We ran r²SCAN+rVV10 on tetragonal Bi₂Li₃Te (space group P4/nmm) and found that its density is 6.14 g/cm³, its energy above competing phases is 101 meV/atom, its cohesive energy is 2.70 eV/atom and its states at Fermi level is 0.34 per eV per atom.
When hexagonal SrC₆Br (space group P-6m2) is calculated with r²SCAN, the density is 3.24 g/cm³, the energy above competing phases is 28 meV/atom, the cohesive energy is 6.56 eV/atom and the states at Fermi level is 0.08 per eV per atom.
We ran r²SCAN on BeAl2S4 (space group Fd-3m) and found that its density is 2.76 g/cm³, its energy above competing phases is 22 meV/atom and its cohesive energy is 4.48 eV/atom.
When tetragonal NbTaBaNaO₅N (space group P4mm) is calculated with r²SCAN+rVV10, the density is 6.64 g/cm³, the energy above competing phases is 58 meV/atom and the cohesive energy is 6.47 eV/atom.
When triclinic Ta₂ZrMg₅N₈ (space group P-1) is calculated with r²SCAN, the density is 6.71 g/cm³ and the cohesive energy is 5.66 eV/atom.
When monoclinic KSi₂P₃ (space group C2/c) is calculated with r²SCAN, the density is 2.31 g/cm³, the energy above competing phases is -81 meV/atom and the cohesive energy is 3.84 eV/atom.
When Sn2SbTe (space group R-3m) is calculated with r²SCAN, the density is 6.68 g/cm³, the energy above competing phases is 52 meV/atom, the cohesive energy is 2.90 eV/atom and the states at Fermi level is 0.58 per eV per atom.
When cubic InPdTiLi (space group F-43m) is calculated with r²SCAN, the density is 7.23 g/cm³, the energy above competing phases is -22 meV/atom and the cohesive energy is 3.71 eV/atom.
When rhombohedral TaIn₃S₂ (space group R3m) is calculated with r²SCAN+rVV10, the density is 7.33 g/cm³, the energy above competing phases is 16 meV/atom, the cohesive energy is 4.40 eV/atom and the states at Fermi level is 0.31 per eV per atom.
We ran r²SCAN on rhombohedral Nb₂SnMgBa₄O₁₂ (space group R-3m) and found that its density is 6.43 g/cm³, its energy above competing phases is -6 meV/atom and its cohesive energy is 6.04 eV/atom.
When InGe3Te (space group P63mc) is calculated with r²SCAN+rVV10, the density is 5.56 g/cm³, the energy above competing phases is 33 meV/atom and the cohesive energy is 3.61 eV/atom.
When NbZn2 (space group P63/mmc) is calculated with r²SCAN, the density is 8.39 g/cm³, the energy above competing phases is -25 meV/atom, the cohesive energy is 3.34 eV/atom and the states at Fermi level is 0.39 per eV per atom.